{"compound": "Rh5Ru4", "space_group": "No. 139", "system": "(110) slab", "method": "r2SCAN meta-GGA", "γ_surf [J/m2]": 2.86}
{"compound": "Ti3C2As", "space_group": "No. 194", "system": "(20-21) slab", "method": "r2SCAN meta-GGA", "γ_surf [J/m2]": 1.88}
{"compound": "Hf4SrN6", "space_group": "No. 63", "system": "(130) slab", "method": "r²SCAN+rVV10", "γ_surf [J/m2]": 1.65}
{"compound": "SnMn3H", "space_group": "No. 221", "system": "(221) slab", "method": "r2SCAN meta-GGA", "γ_surf [J/m2]": 1.19}
{"compound": "Au2Pt2Mg7", "space_group": "No. 139", "system": "(001) slab", "method": "r2SCAN meta-GGA", "γ_surf [J/m2]": 0.75}
{"compound": "BiLuSrBaO6", "space_group": "No. 7", "system": "(001) slab", "method": "r2SCAN meta-GGA", "γ_surf [J/m2]": 1.09}
{"compound": "LaBa2KF8", "space_group": "No. 139", "system": "(110) slab", "method": "r2SCAN meta-GGA", "γ_surf [J/m2]": 0.47}
{"compound": "SrLaFeO4", "space_group": "I4mm", "system": "(001) surface", "method": "r2SCAN meta-GGA", "remark": "may be polar", "γ_surf [J/m2]": 1.03}
{"compound": "PdInSn2", "space_group": "P4/mmm", "system": "(102) surface", "method": "r²SCAN+rVV10", "remark": "perhaps lowered by a distortion", "γ_surf [J/m2]": 0.18}
{"compound": "BiBa6P3", "space_group": "No. 31", "system": "(001) slab", "method": "r²SCAN+rVV10", "γ_surf [J/m2]": 0.60}
{"compound": "Au4Pd2Sr", "space_group": "No. 139", "system": "(110) slab", "method": "r2SCAN meta-GGA", "γ_surf [J/m2]": 0.98}
{"compound": "Ta2ReB2", "space_group": "P4/mbm", "system": "(110) surface", "method": "r2SCAN meta-GGA", "γ_surf [J/m2]": 3.47}
{"compound": "BiNiO3", "space_group": "P-1", "system": "(112) surface", "method": "r²SCAN+U", "γ_surf [J/m2]": 0.90}
{"compound": "Hf3InN", "space_group": "Cmcm", "system": "(010) surface", "method": "r2SCAN meta-GGA", "γ_surf [J/m2]": 1.83}
{"compound": "Ir2LaO6", "space_group": "No. 162", "system": "(10-12) slab", "method": "r2SCAN meta-GGA", "remark": "perhaps lowered by a distortion", "γ_surf [J/m2]": 1.21}
{"compound": "Hf4UC5", "space_group": "No. 166", "system": "(10-17) slab", "method": "r2SCAN meta-GGA", "γ_surf [J/m2]": 2.18}
{"compound": "bismuth oxysulfide (Bi2O2S)", "space_group": "No. 58", "system": "(010) slab", "method": "r²SCAN+rVV10", "remark": "may be polar", "γ_surf [J/m2]": 1.55}
{"compound": "Co3Fe2Ge", "space_group": "No. 164", "system": "(01-12) slab", "method": "r2SCAN meta-GGA", "γ_surf [J/m2]": 2.19}
{"compound": "RuTeSe", "space_group": "No. 198", "system": "(201) slab", "method": "r²SCAN+rVV10", "γ_surf [J/m2]": 1.49}
{"compound": "TbPdAl", "space_group": "P-62m", "system": "(20-21) surface", "method": "r2SCAN meta-GGA", "γ_surf [J/m2]": 1.36}
{"compound": "TiW3P4", "space_group": "P-6m2", "system": "(10-10) surface", "method": "r2SCAN meta-GGA", "γ_surf [J/m2]": 2.31}
{"compound": "phosphoryl bromide (POBr3)", "space_group": "No. 62", "system": "(121) slab", "method": "r²SCAN+rVV10", "γ_surf [J/m2]": 0.13}
{"compound": "Th2Rh2Cd", "space_group": "P4/mbm", "system": "(201) surface", "method": "r²SCAN+rVV10", "γ_surf [J/m2]": 1.40}
{"compound": "RuPb2CaO6", "space_group": "No. 148", "system": "(11-20) slab", "method": "r2SCAN meta-GGA", "remark": "perhaps lowered by a distortion", "γ_surf [J/m2]": 0.68}
{"compound": "Y2ZrO5", "space_group": "C2/c", "system": "(310) surface", "method": "r2SCAN meta-GGA", "γ_surf [J/m2]": 0.90}
{"compound": "Cu2SrGeS4", "space_group": "No. 154", "system": "(01-11) slab", "method": "r2SCAN meta-GGA", "remark": "may be polar", "γ_surf [J/m2]": 0.59}
{"compound": "pyrochlore cadmium pyroantimonate", "system": "(110) slab", "method": "r2SCAN meta-GGA", "remark": "may be polar", "γ_surf [J/m2]": 1.75}
{"compound": "Ca8N5", "space_group": "C2/m", "system": "(221) surface", "method": "r2SCAN meta-GGA", "γ_surf [J/m2]": 0.59}
{"compound": "Sb4Te3Se3", "space_group": "R3m", "system": "(10-17) surface", "method": "r²SCAN+D4", "γ_surf [J/m2]": 0.37}
{"compound": "germyl chloride (GeH3Cl)", "space_group": "No. 36", "system": "(203) slab", "method": "r²SCAN+rVV10", "γ_surf [J/m2]": 0.21}
{"compound": "Zr2CO", "space_group": "No. 15", "system": "(100) slab", "method": "r2SCAN meta-GGA", "γ_surf [J/m2]": 1.77}
{"compound": "Li6In3Sn", "space_group": "P21/m", "system": "(101) surface", "method": "r2SCAN meta-GGA", "γ_surf [J/m2]": 0.49}